Simulation summary

PdZn₃Zr₁₂ (P4/mmm) by r2SCAN meta-GGA → nearest neighbours (Zr–Zr) 3.05 Å, nearest neighbours (Zr–Pd) 3.06 Å, nearest neighbours (Zr–Zn) 3.06 Å